BaPt4Au8 [I4/mmm]
functional: r2SCAN
⟨q_Bader⟩(Ba): 1.41 e
⟨q_Bader⟩(Pt): -0.21 e
⟨q_Bader⟩(Au): -0.07 e

NbVW4 [P4/mmm]
functional: r2SCAN
⟨q_Bader⟩(Nb): 0.70 e
⟨q_Bader⟩(V): 0.79 e
⟨q_Bader⟩(W): -0.37 e